compound  space group  case  functional  remark  result
OH-terminated m-HfO2(-111) (terminal OH: 2.3 nm⁻², bridging OH: 2.3 nm⁻²)  -  surface O atom (bonded to 3 Hf, and to Co of the adsorbate; 1.3 Å below the adsorbate-free surface's top heavy atom) beside the adsorbed product of the step O-H* + CoCp2 → O-Co(C5H5)* + CpH, coverage 0.76 per nm²  r2SCAN ΔSCF on r2SCAN+rVV10 geometries  its lab check passed, but had no case like this; the product may have lower forms; less sure, as electrons probably drifted into a level that the hole pulls down  O 1s binding energy (referenced to the vacuum level of the adsorbate-free surface, calibrated to one measured line) 535.22 eV; binding energy offset of the oxygen 1s photoemission peak from the substrate's own peak 0.01 eV; final-state (screening) contribution to the O 1s binding energy shift from the substrate line -0.10 eV
β-Si3N4(0001) with surface densities of 6.0 nm⁻² for NH2 and 6.0 nm⁻² for NH  -  band of the scissor of NH2 bonded to Si (mixed with the scissor of NH2 bonded to Hf and Si; one mode per cell) at the reacting site after the step N-H* + N-HfCl3* → (N)2HfCl2* + HCl (earlier: HfCl4 binds at N-H and loses Cl as HCl), 1.5 nm² cell  rev-vdW-DF2  such values missed their lab check in r2SCAN+rVV10; the product may have lower forms  harmonic normal-mode frequency 1504 cm-1
trigonal Al3Ni2  P-3m1, #164  osmium atom occupying a nickel lattice site (Os_Ni), rich limits set by the pure elements or spontaneous vacancies, ignoring other compounds  PBEsol on r2SCAN geometries  not checked against measurements  solution energy of Os under Ni-rich conditions, relative to bulk Os 1.18 eV; solution energy of Os under Al-rich conditions, relative to bulk Os -0.38 eV
wurtzite GaN  P63mc, #186  manganese–vacancy complex (Mn_Ga–Va_N), charge +3, spin 2, about Cs symmetry, nucleus: Mn with 3 N at 1.88 to 1.91 Å, part of the defect and with the most spin  DD-PBE0 on HSE06 geometries  not checked against measurements  manganese-55 quadrupolar coupling constant -108 MHz
CH2CH2OH adsorbed on Rh(111) precovered with 1.9 (Cp) per nm²  -  1.57 nm² cell  RPBE//rev-vdW-DF2  the same calculation in rev-vdW-DF2 missed its lab check on clean surfaces; the clean surface's cell may differ in width  E_ads − E_ads(clean surface), positive if weaker 0.30 eV
ZrHfO4  Pc, #7  tantalum–vacancy complex (Ta_Hf–Va_O), polar orthorhombic phase, Hf and Zr in alternate (001) planes, charge +3, on the O site with 2 Hf at 2.13 to 2.25 Å and 2 Zr at 2.13 to 2.26 Å, atom: Zr with 6 O at 2.02 to 2.24 Å, 2.3 Å from the defect  r2SCAN ΔSCF  such values missed their lab check, which had only other elements  Zr 3d core-electron binding energy shift (ΔCEBE) relative to the pristine lattice 0.44 eV; initial-state component of the zirconium 3d XPS chemical shift, referenced to the defect-free host 0.44 eV; final-state contribution to the Zr 3d core-level shift relative to the perfect crystal 0.00 eV
monolayer ZrS2 on a polar monolayer of CuInP2Se6  -  √3×√3 on 1×1 cells, rotated by 30°, the polar layer strained to fit, the polar layer's dipole away from ZrS2, which lies on its side without the Cu  HSE06 on r2SCAN+rVV10 geometries  not checked against measurements  VBM relative to the vacuum level above, at Γ of the folded supercell Brillouin zone -6.403 eV; layer 1 contribution to the VBM (layers counted from the bottom) 100 %; layer 2 contribution to the VBM (layers counted from the bottom) 0.00 %; CBM at supercell M, relative to the vacuum level on the upper side -5.105 eV; projected weight of the lowest-energy conduction band state on layer 1 from the bottom 2 %; projected weight of the lowest-energy conduction band state on layer 2 from the bottom 98 %
alpha-Al2O3  R-3c  Y on Al's site next to Zr on Al's site, charge -1, spin 1, about C1 symmetry, nucleus: O with 2 Al at 1.74 to 1.83 Å, 1 Zr at 2.10 Å and 1 Y at 2.21 Å, 2.1 Å from the atom with the most spin  HSE06 hybrid DFT  -  atomic p spin population ρp (PAW sphere) 0.009 electrons